compound  space group  system  method  remark  result
MoCrIr₆  P4/mmm  -1.5% uniaxial strain along [100]  GGA-PBEsol  -  volume 13.8 Å³/atom
Sr₂Zn₃Al₅  P4̄m2  +3% biaxial strain in the (110) plane  GGA-PBEsol  -  density of states within about 0.2 eV of the Fermi level 0.379 states/eV per atom; energy relative to the unstrained cell 12.42 meV/atom; mean in-plane stress, positive in tension 3.218 GPa
W2AlInS8  C2/m  C2/m order with 100% unlike pairs  HSE06  -  calculated band gap 0.77 eV
MgRhZn₂O₆  R3  at 5 GPa  r²SCAN  -  density of states within about 0.2 eV of the Fermi level 0.696 states/eV per atom
InAlSe₃  Cmc2₁  -  r2SCAN+rVV10  -  calculated band gap 1.70 eV
CuAl₃In₂Se₈  P4̄  -  GGA-PBEsol  -  lowest optical phonon at the zone centre (negative if imaginary) 48.04 cm⁻¹; onset of strong absorption (10 per μm) 2.266 eV; reflectance at 589 nm 27.71 %; refractive index at 589 nm 3.164; extinction coefficient at 589 nm 0.411; refractive index at 193 nm 1.938
CuGa₄AlTe₈  P4̄2m  -  r²SCAN  -  volume 30.5 Å³/atom
Sn₄SiGe₃  R3m  -  WC  -  density of states within about 0.2 eV of the Fermi level 0.114 states/eV per atom
calcium hydride (CaH₂)  Fm3̄m  -  HSE06+BSE  -  median energy of the optical transitions 4.438 eV
NaCl-type tin(II) selenide  -  +2.25% biaxial strain in the (111) plane  HSE06  -  energy relative to the unstrained cell 6.396 meV/atom; mean in-plane stress, positive in tension 1.664 GPa
CoCu₃  I4/mmm  -  GGA-PBEsol  without LO-TO splitting  top optical phonon 276 cm-1
C6H9GaF3NO  P21/c  -  rVV10  -  shear modulus (Hill average) 7.04 GPa; Young's modulus (Hill average) 18.33 GPa; Poisson's ratio (Hill average) 0.302